Simulation summary

Compound & Symmetry & System & Theory & Remark & Result \\
\hline
gas-phase reaction of Ir(hfac)(CO)$_{2}$ with Si$_{2}$H$_{6}$ to give Ir(SiH$_{3}$)$_{2}$(hfac)(CO)$_{2}$ & - & hfac: hexafluoroacetylacetonate & ωB97M-V//ωB97X-D3(BJ) & this method missed its lab check on transition metals' reaction enthalpies & ΔH$_{r}$(T = 298 K) -85.7 kJ/mol; free enthalpy of reaction Δ$_{r}$G at 100 °C and 1 bar -25.1 kJ/mol; free enthalpy of reaction Δ$_{r}$G at 200 °C and 1 bar -8.1 kJ/mol; free enthalpy of reaction Δ$_{r}$G at 300 °C and 1 bar 8.8 kJ/mol; free enthalpy of reaction Δ$_{r}$G at 400 °C and 1 bar 25.6 kJ/mol \\
In-Ga-Zn oxide (amorphous, 1:2:1 metal atomic ratio) & - & O atom (neighbours Ga at 1.85 Å (which has 4 O), Ga at 1.86 Å (4 O), Zn at 2.03 Å (4 O); 3.43 Å from the defect) at an O vacancy (charge 0; the missing O was bonded to 1 In, 1 Ga and 1 Zn; nearest metals In at 1.3 Å, Ga at 1.7 Å, Zn at 3.2 Å, In at 3.4 Å and Zn at 3.5 Å) & DFT (r2SCAN) & not checked against measurements; a learned potential made the glass; includes a lasting rearrangement of the glass; with the core hole its sign may differ & initial-state ΔBE(O 1s) vs. the O mean in the defect-free film 0.11 eV; ΔE$_{B}$(O 1s, initial state) with respect to the same site in the defect-free cell -0.69 eV \\
rearranged amorphous Si$_{3}$N$_{4}$ with F and NH & - & one impact of a neutral 15 eV Ar atom, incident along the normal, aimed at a point 0.1 Å from the highest Si atom, on a line that passes 0.69 Å from F 0.6 Å above the top and 0.10 Å from Si 0.8 Å below the top, slab at 0 K, depths below the host's highest atom, negative above it & r2SCAN molecular dynamics & one trajectory, not a mean; a learned potential made the glass & depth of the projectile at t = 58.3 fs -0.88 Å; depth of the projectile at t = 88.3 fs -0.91 Å; depth of the projectile at t = 110.8 fs -1.23 Å; depth of the projectile at t = 131.8 fs -1.61 Å; depth of the projectile at t = 173.8 fs -2.45 Å; depth of the projectile at t = 194.8 fs -2.88 Å \\
In_6 cluster on 1L-MoSe$_{2}$ & - & lowest form found, unreacted with the surface & DFT (PBEsol) & the same calculation in r2SCAN+rVV10 missed its lab check; a larger cell may hold a lower, longer shape & island binding energy per atom with respect to well-separated adatoms (> 0 if bound) 0.72 eV; single-atom removal energy, referenced to an isolated adatom on the surface 1.20 eV; average binding energy per atom of the supported cluster, free-atom reference (positive = bound) 1.93 eV; energy to split into supported clusters of 4 and 2 atoms 1.51 eV; energy to split into supported clusters of 3 and 3 atoms 2.07 eV \\
CH$_{4}$ on the (2×2) reconstruction of GaAs(100) with mixed As-S dimers on top & - & coverage 0.78 per nm², intact & HSE06-D3//r2SCAN+rVV10 & not checked against measurements & binding energy to the surface (negative if bound) -0.23 eV \\
cubic CoSi & P2$_{1}$3 & S bound to the Si vacancy, S next to 7 Co and 6 Si & DFT (r2SCAN) & - & energy quantum of the softest of the three localised sulfur vibrations with the host held fixed 35 meV; ħω_2 of S in the frozen host (ω$_{1}$ ≤ ω$_{2}$ ≤ ω$_{3}$) 35 meV; vibrational quantum hν of S in a rigid host (stiffest of three modes) 42 meV \\
cubic Pt & Fm$\bar{3}$m & single B-step kink (close-packed step, triangular microfacet) on (111), unreconstructed, from the vicinal (9 11 5) surface with kinks 6.9 Å apart and terraces 8.0 Å wide, for the Pt atom with 6 neighbours within 3.32 Å & DFT (PBEsol) & - & outward displacement from the bulk position normal to the vicinal surface -0.23 Å; average relative bond-length change Δd/d$_{bulk}$ -3.9 %; centre of gravity of the occupied d states referenced to the Fermi energy -2.55 eV \\
4H-SiC(0001), with one H on each top Si atom & - & band of the antisymmetric C-H stretch of CH3 bonded to N (the 2nd highest in wavenumber of 3 such; 3 modes per cell) at the reacting site after the step Si-H* + Hf(NMe2)4 → Si-Hf(NMe2)3* + HNMe2, 1.0 nm² cell & DFT (PBEsol) & not checked against measurements; the product may have lower forms & I$_{IR}$ per cell (E ⊥ surface) 3.5 km/mol \\